Simulation summary

Crystal  System  Theory  Remark  Emission FWHM at 0 K for electron capture in charge state 0 [eV]
rutile SnO2  magnesium incorporated on the tin sublattice, net spin 2 μB at charge 0 and 1 μB at charge -1  HISS  such values missed their lab check  0.56